Computed values

formula	symmetry	functional	result	lab value
hexagonal Fe₃Sn	P6₃/mmc	OFR2	density 8.74 g/cm³; states at Fermi level 0.51 per eV per atom	-
hexagonal MnScO₃	-	r2SCAN+U	density 4.47 g/cm³; energy above competing phases -17 meV/atom	density = 4350 kg/m³